* near-interfacial O_i defect in an a-HfO2/a-SiO2 stack, 4.0 Å deep in the amorphous SiO2 measured from interface #1, number of bonds: 2 to O for charge +2 e, 3 to Hf for charge -2 e: r²SCAN (remark: one site in one model; a metastable level in HSE06; the defect moves or rebonds away from this site; not converged with the cell's size; its depth differs with its charge; the same calculation in HSE06 missed its lab check) trap energy ET − EV for the -1/-2 transition, with respect to the a-HfO2 valence band 0.47 eV